{"compound": "ZrNbMn4 intermetallic", "space_group": "P-3m1, trigonal", "system": "(10-10) facet, 4.2 Å film", "method": "DFT-r2SCAN", "DOS within ~0.2 eV of EF [states/eV per atom]": 0.918, "near-EF spin polarization [%]": -4.15, "largest single-site spin moment (m_max) [μ_B]": 4.051}
{"compound": "Zr2Rh2Ag", "space_group": "P4/mbm", "system": "(100) surface, 3.7 Å film", "method": "r²SCAN+SOC", "remark": "doubtful", "DOS within ~0.2 eV of EF [states/eV per atom]": 0.713}
{"compound": "Sc6Zn5Sn intermetallic", "space_group": "Cmmm, orthorhombic", "system": "(010) facet, 21.3 Å film", "method": "r²SCAN+rVV10", "DOS within ~0.2 eV of EF [states/eV per atom]": 0.892}
{"compound": "Ca3Pd2Au intermetallic", "space_group": "Cmmm, orthorhombic", "system": "(010) facet, 22.2 Å film", "method": "DFT-r2SCAN", "DOS within ~0.2 eV of EF [states/eV per atom]": 0.344}
{"compound": "Ni3PdGeSi", "space_group": "P3m1, trigonal", "system": "(11-20) facet, 5.9 Å film", "method": "r²SCAN+rVV10", "DOS within ~0.2 eV of EF [states/eV per atom]": 0.650}
{"compound": "Cu7Al3 intermetallic", "space_group": "C2/m, monoclinic", "system": "(100) facet, 19.2 Å film", "method": "TASK", "DOS within ~0.2 eV of EF [states/eV per atom]": 0.264}
{"compound": "lanthanum platinum germanide (LaPtGe2)", "space_group": "Cmcm, orthorhombic", "system": "(001) facet, 4.4 Å film", "method": "SG4", "DOS within ~0.2 eV of EF [states/eV per atom]": 0.988}
{"compound": "barium chromium sulfide (BaCrS2)", "space_group": "P4/nmm, tetragonal", "system": "(100) facet, 11.4 Å film", "method": "r²SCAN+rVV10", "DOS within ~0.2 eV of EF [states/eV per atom]": 0.245, "near-EF spin polarization [%]": 100, "largest single-site spin moment (m_max) [μ_B]": 3.615}
{"compound": "NbAuAl intermetallic", "space_group": "P-6m2, hexagonal", "system": "(11-20) facet, 8.7 Å film", "method": "HSE12s", "DOS within ~0.2 eV of EF [states/eV per atom]": 0.365}
{"compound": "Y5SnS4", "space_group": "I4/m", "method": "HSE12s", "DOS within ~0.2 eV of EF [states/eV per atom]": 0.360}
{"compound": "Ti3Nb intermetallic", "space_group": "Amm2, orthorhombic", "system": "(010) facet, 6.3 Å film", "method": "vdW-DF-cx", "DOS within ~0.2 eV of EF [states/eV per atom]": 1.759}
{"compound": "Zr5CN4", "space_group": "Immm, orthorhombic", "method": "DFT-r2SCAN", "DOS within ~0.2 eV of EF [states/eV per atom]": 0.311}